ωB97M-V//ωB97X-D3(BJ) run on the gas-phase ion-pair formation e⁻ + SnCl3(OH) → SnCl3⁺ + OH⁻ + e⁻ (remark: not checked against measurements) finished: thermochemical onset at 0 K = 10.56 eV
PBE0-D3(BJ)//ωB97X-D3(BJ) run on gas-phase dissociative electron attachment e⁻ + WF5(NHMe) → WF5 + NHMe⁻ (remark: not checked against measurements) finished: thermochemical onset at 0 K = 2.95 eV
B2GP-PLYP-D3(BJ)//ωB97X-D3(BJ) run on the gas-phase dissociative electron attachment e⁻ + LaCl2(SMe) → LaCl2⁻ + SMe (remark: not checked against measurements) finished: thermochemical onset at 0 K = 2.46 eV
CCSD(T)//ωB97X-D3(BJ) run on gas-phase dissociative ionization e⁻ + BBr3(SMe2) → BBr2(SMe2) + Br⁺ + 2 e⁻ (remark: not checked against measurements) finished: thermochemical onset at 0 K = 15.60 eV
CCSD(T)//ωB97X-D3(BJ) run on electron attachment to an isolated SiH(CF3) molecule with dissociation into neutral SiH and the CF3⁻ anion (remark: not checked against measurements) finished: thermochemical onset at 0 K = 1.28 eV
B2GP-PLYP-D3(BJ)//ωB97X-D3(BJ) run on gas-phase ion-pair formation e⁻ + PH(OMe) → P(OMe)⁺ + H⁻ + e⁻ (remark: not checked against measurements) finished: thermochemical onset at 0 K = 10.39 eV
CCSD(T)//ωB97X-D3(BJ) run on the gas-phase dissociative electron attachment e⁻ + InMe(OMe) → In(OMe) + CH3⁻ (remark: not checked against measurements) finished: thermochemical onset at 0 K = 0.54 eV
PBE0-D3(BJ)//ωB97X-D3(BJ) run on the gas-phase dissociative ionization e⁻ + SbO2F → SbO2⁺ + F + 2 e⁻ (remark: not checked against measurements; a ground state's spin is unsure) finished: thermochemical onset at 0 K = 13.49 eV
PBE0-D3(BJ)//ωB97X-D3(BJ) run on ionizing electron–W(CO)3(PH3) collision in the gas phase that yields the W(CO)2(PH3) cation, a neutral CO fragment and 2 free electrons (remark: not checked against measurements; a ground state's spin is unsure) finished: thermochemical onset at 0 K = 9.66 eV
PBE0-D3(BJ)//ωB97X-D3(BJ) run on gas-phase dissociative ionization e⁻ + MoCp(allyl)(CO)2 → Mo(allyl)(CO)2 + Cp⁺ + 2 e⁻ (remark: not checked against measurements; a ground state's spin is unsure) finished: thermochemical onset at 0 K = 12.99 eV
CCSD(T)//ωB97X-D3(BJ) run on gas-phase dissociative ionization e⁻ + SiI(OMe)2 → SiI(OMe) + OCH3⁺ (rearranged) + 2 e⁻ (remark: not checked against measurements) finished: thermochemical onset at 0 K = 10.10 eV
PBE0-D3(BJ)//ωB97X-D3(BJ) run on dissociative electron attachment to gas-phase SiClBr3 yielding Cl⁻ and SiBr3 (remark: not checked against measurements) finished: thermochemical onset at 0 K = 0.86 eV
ωB97M-V//ωB97X-D3(BJ) run on gas-phase dissociative electron attachment e⁻ + SnCl3(acac) → SnCl3⁻ + acac, acac: acetylacetonato (remark: not checked against measurements) finished: thermochemical onset at 0 K = -1.00 eV
ωB97M-V//ωB97X-D3(BJ) run on electron-impact cracking of GeH3F gas to GeH2F⁺ + H + 2e⁻ (remark: not checked against measurements) finished: thermochemical onset at 0 K = 11.75 eV
ωB97M-V//ωB97X-D3(BJ) run on gas-phase ion-pair formation e⁻ + HfMe(OMe) → Hf(OMe)⁺ + CH3⁻ + e⁻ (remark: not checked against measurements) finished: thermochemical onset at 0 K = 8.99 eV
r2SCAN-D4//ωB97X-D3(BJ) run on gas-phase ion-pair formation e⁻ + WCp(CO)(NO) → WCp(CO)⁺ + NO⁻ + e⁻ (remark: not checked against measurements; a ground state's spin is unsure) finished: thermochemical onset at 0 K = 10.57 eV
B2GP-PLYP-D3(BJ)//ωB97X-D3(BJ) run on gas-phase ion-pair formation e⁻ + IrCp(py) → Ir(py)⁺ + Cp⁻ + e⁻, py: pyridine (remark: not checked against measurements) finished: thermochemical onset at 0 K = 10.16 eV
r2SCAN-D4//ωB97X-D3(BJ) run on gas-phase ion-pair dissociation e⁻ + Si3H8 → SiH(SiH3)2⁺ + H⁻ + e⁻ (remark: not checked against measurements) finished: thermochemical onset at 0 K = 10.37 eV
ωB97M-V//ωB97X-D3(BJ) run on the gas-phase ion-pair formation e⁻ + AlHMeCl → AlMeCl⁺ + H⁻ + e⁻ (remark: not checked against measurements) finished: thermochemical onset at 0 K = 9.68 eV
ωB97M-V//ωB97X-D3(BJ) run on gas-phase dissociative ionization e⁻ + CuCl(thf) → CuCl⁺ + THF + 2 e⁻, thf: tetrahydrofuran (remark: not checked against measurements) finished: thermochemical onset at 0 K = 11.44 eV
ωB97M-V//ωB97X-D3(BJ) run on gas-phase dissociative ionization e⁻ + Ru(CO)4(PMe3) → Ru(CO)4⁺ + PMe3 + 2 e⁻ (remark: not checked against measurements; far from the other functionals) finished: thermochemical onset at 0 K = 9.02 eV
PBE0-D3(BJ)//ωB97X-D3(BJ) run on the gas-phase dissociative ionization e⁻ + WFCl5 → WFCl4 + Cl⁺ + 2 e⁻ (remark: not checked against measurements) finished: thermochemical onset at 0 K = 15.25 eV
CCSD(T)//ωB97X-D3(BJ) run on the gas-phase dissociative ionization e⁻ + GeH2F2 → GeH2F + F⁺ + 2 e⁻ (remark: not checked against measurements) finished: thermochemical onset at 0 K = 22.93 eV
B2GP-PLYP-D3(BJ)//ωB97X-D3(BJ) run on gas-phase dissociative electron attachment e⁻ + PH2(NEt2) → PH(NEt2) + H⁻ (remark: not checked against measurements) finished: thermochemical onset at 0 K = 2.49 eV